First-principles data

formula & case & theory & remark & E_t − E_v (+1/0), Si [eV] \\
\hline
Si•(O₂Si) dangling bond near the Si(110)/SiO2 boundary & d_int = 1.4 Å (in a-SiO2, from interface #1) & HSE06 & one site in one model; this method missed its lab check & 0.62 \\